DFT results

Crystal & Space group & Theory & Result \\
\hline
Sc₅Hf & Amm2, #38 & r2SCAN meta-GGA & minimum scandium–hafnium bond distance d_min 3.20 Å; shortest Sc–Sc bond length 3.21 Å \\
Hf₄PSe₅ & C2/m, #12 & r2SCAN meta-GGA & minimum hafnium–phosphorus bond distance d_min 2.53 Å; minimum hafnium–selenium bond distance d_min 2.65 Å \\
Ba₄Ag₃Ga & Pmm2, #25 & r2SCAN meta-GGA & minimum silver–gallium bond distance d_min 2.86 Å; shortest Ag–Ag bond length 2.93 Å; minimum barium–silver bond distance d_min 3.36 Å; minimum barium–gallium bond distance d_min 3.41 Å \\
IrInGe & Pnma & r2SCAN meta-GGA & minimum iridium–germanium bond distance d_min 2.55 Å; minimum iridium–indium bond distance d_min 2.82 Å \\
Ni4Rh2Pt3 & C2/m & r2SCAN meta-GGA & minimum nickel–platinum bond distance d_min 2.55 Å; minimum nickel–rhodium bond distance d_min 2.61 Å \\
VCrNiIr & Pmmm, #47 & r2SCAN meta-GGA & minimum chromium–nickel bond distance d_min 2.59 Å; minimum vanadium–iridium bond distance d_min 2.59 Å \\
Li₃PuSe₃ & R3̄, #148 & r2SCAN meta-GGA & minimum lithium–selenium bond distance d_min 2.56 Å; minimum plutonium–selenium bond distance d_min 2.92 Å \\
Ir₄Pt & Immm, #71 & r2SCAN meta-GGA & shortest Ir–Ir bond length 2.69 Å; shortest Pt–Pt bond length 2.73 Å \\